{"formula": "(101)-oriented α-cristobalite SiO2 with 4.9 single surface silanol groups per square nanometer", "case": "etch step (*O)3Si(CF3) + HCl(g) → (*O)3SiCl + CHF3(g) (HCl replacing CF3), computational cell spanning 1.63 nm² in the surface plane", "xc": "HSE06-D3(BJ)//r²SCAN+rVV10 with a ωB97M-V cluster correction", "remark": "r2SCAN+rVV10 missed its lab check on barriers", "E_act (adsorbed reactants → TS) [eV]": 2.94}
{"formula": "hydroxylated α-Al2O3(0001) surface (15.3 bridging OH nm⁻²)", "case": "reaction O-H* + MgCp2 → O-Mg(C5H5)* + CpH (first ligand exchange), cell cross-section 1.37 nm² parallel to the surface", "xc": "RPBE//r²SCAN+rVV10", "remark": "r2SCAN+rVV10 missed its lab check on barriers; a higher saddle may lie on the way", "reaction barrier, largest energy increase from a minimum to a saddle [eV]": 0.64}
{"formula": "Si(100)-(2×1), with one Br on each dimer atom", "case": "etch step (*Si)2SiBr2 + Br2(g) → (*Si)SiBr3 + *SiBr (Br2 breaking the Si-Si back bond; once the site has reacted with 1 Br2), 1.18 nm² cell", "xc": "HSE06-D3(BJ)//r²SCAN+rVV10 with a ωB97M-V cluster correction", "remark": "r2SCAN+rVV10 missed its lab check on barriers; a higher saddle may lie on the way; a lower path may exist; includes the strain of a crowded layer; one ligand starts as a bridge to another atom; other bonds change too; the saddle covers only a later part of the step", "E(TS) − E(adsorbed state) [eV]": 1.36, "transition state energy with respect to the separated reactants [eV]": 1.03, "overall barrier (largest rise from any state to a later one) [eV]": 1.36}
{"formula": "hydroxylated m-HfO2(-111) (2.3 terminal OH nm⁻², 2.3 bridging OH nm⁻²)", "case": "reaction O-H* + BCl3 → O-BCl2* + HCl (first ligand exchange), calculated in a cell of 1.31 square nanometers", "xc": "r²SCAN+rVV10", "remark": "this method missed its lab check on barriers; a higher saddle may lie on the way; other bonds change too; the saddle may be that of another motion", "E_act (adsorbed reactants → TS) [eV]": 0.84}
{"formula": "otherwise clean Ge(001)-2×1", "case": "reaction SbH* → Sb* + H* (decomposition of an adsorbed fragment; the group's H moves to a surface Ge atom that is three or more bonds from its site) bridging neighbouring atoms of two dimers in one row (Ge and Ge), 2.56 nm² cell", "xc": "RPBE//r²SCAN+rVV10", "remark": "r2SCAN+rVV10 missed its lab check on barriers", "activation energy Ea [eV]": 1.16, "backward reaction barrier [eV]": 1.38}
{"formula": "β-phase Si3N4 (0001) surface functionalized with NH2 at 6.0 groups/nm² and NH at 6.0 groups/nm²", "case": "etch step (*N)2(*NH)Hf(NH2) + HF(g) → (*N)2(*NH)HfF + NH3(g) (HF replacing NH2; Hf in place of the reacting Si atom; the site also has a dative bond to *NH), computational cell spanning 1.50 nm² in the surface plane", "xc": "HSE06-D3(BJ)//r²SCAN+rVV10", "remark": "r2SCAN+rVV10 missed its lab check on barriers; a higher saddle may lie on the way; the saddle covers only a later part of the step; the saddle may be that of another motion", "Ea from the start of the path [eV]": 0.20, "TS energy relative to isolated reactants [eV]": -1.53, "overall energy barrier (largest increase from any state to a subsequent one, including desorption) [eV]": 0.47}